We ran LDA on LaPtRhGe2 (P4/nmm) (remark: doubtful: it includes the strain energy of another functional's geometry) and found that its heat of formation is -0.98 eV/atom.
We ran r²SCAN on ordered Ta0.5Nb1.5C (Pmc21) and found that its heat of formation is -0.65 eV/atom.
We ran r²SCAN on Ag3Zn6GaB2O12 (I222) and found that its heat of formation is -1.59 eV/atom.
We ran PET-OMAD-S (machine-learned potential) on MoReS4 (Cm) (remark: doubtful: it includes the strain energy of another functional's geometry) and found that its heat of formation is -0.70 eV/atom.
We ran PET-MAD-S 1.6 (machine-learned potential) on Pt2AgB (R3m) and found that its heat of formation is -0.14 eV/atom.
When AlGaGe2Se2 (P2/m) is calculated with rVV10, the heat of formation is -0.43 eV/atom.
When InSO3H (P-1) is calculated with SevenNet-0 (machine-learned potential), the heat of formation is -0.92 eV/atom.
We ran HSE on Ti3MnO8 (Cm) and found that its heat of formation is -2.79 eV/atom.
We ran r²SCAN on La2Ga2Te2SeS (Pm) and found that its heat of formation is -1.39 eV/atom.
When Cs4H2FBr (Pmmm) is calculated with LDA, the heat of formation is -1.33 eV/atom.
When BaPdSi (P213) is calculated with MACE-MPA-0 (machine-learned potential), the heat of formation is -0.73 eV/atom.
We ran HSE on CaPdGa2Ge (I4mm) (remark: doubtful: it includes the strain energy of another functional's geometry) and found that its heat of formation is -0.67 eV/atom.
We ran AM05 on Sn3Ge3Se2S2Te2 (Cm) (remark: doubtful: it includes the strain energy of another functional's geometry) and found that its heat of formation is -0.31 eV/atom.
We ran PET-OMat-S (machine-learned potential) on TaNi2Al3 (P4/mmm) and found that its heat of formation is -0.53 eV/atom.
We ran MACE-MPA-0 (machine-learned potential) on Ba2ScTiO6 (Fm-3m) and found that its heat of formation is -3.11 eV/atom.
When Cs2PbSbH (P21/m) is calculated with GGA-PBEsol, the heat of formation is -0.31 eV/atom.
When RbBrF6 (R-3m) is calculated with SevenNet-l3i5 (machine-learned potential), the heat of formation is -1.60 eV/atom.
When VSnPtSe6 (Cm) is calculated with r²SCAN (remark: doubtful: it includes the strain energy of another functional's geometry), the heat of formation is -0.52 eV/atom.
We ran r²SCAN on PbSnS2 (C2/m) and found that its heat of formation is -0.55 eV/atom.
We ran GGA-PBEsol on Mg5PdCu4 (P4/mmm) and found that its heat of formation is -0.19 eV/atom.
When TiTa2Nb2 (C2/m) is calculated with r2SCAN+SOC, the heat of formation is 0.02 eV/atom.
We ran SevenNet-l3i5 (machine-learned potential) on Co3Ga2Ge2 (Immm) and found that its heat of formation is -0.26 eV/atom.
We ran HSE on Sr3Mg2Zn7 (C2/m) (remark: doubtful: it includes the strain energy of another functional's geometry) and found that its heat of formation is -0.15 eV/atom.
When TaV4S8 (C2/m) is calculated with AM05 (remark: doubtful: it includes the strain energy of another functional's geometry), the heat of formation is -0.94 eV/atom.
When Tl3InSc4O8 (Pm) is calculated with r²SCAN, the heat of formation is -2.53 eV/atom.
When Zr6AlCrO2 (Amm2) is calculated with r²SCAN, the heat of formation is -1.23 eV/atom.
When La2PtPd (R-3m) is calculated with r2SCAN+SOC (remark: doubtful: it includes the strain energy of another functional's geometry), the heat of formation is -0.99 eV/atom.
We ran PET-OMat-S (machine-learned potential) on PdNi2B (Cmcm) and found that its heat of formation is -0.22 eV/atom.
When InTaO4 (Cmmm) is calculated with MACE-MPA-0 (machine-learned potential), the heat of formation is -2.48 eV/atom.
As measured, PbO2 (tetragonal, P42/mnm) has a formation enthalpy of -277 kJ/mol. When pyrite-type PbO2 is calculated with MS2 (remark: doubtful: it includes the strain energy of another functional's geometry), the heat of formation is -0.92 eV/atom.
When Pd8ZnIn2 (C2/m) is calculated with GGA-PBEsol, the heat of formation is -0.40 eV/atom.
We ran r²SCAN on Pd20Te7 (R-3) and found that its heat of formation is -0.29 eV/atom.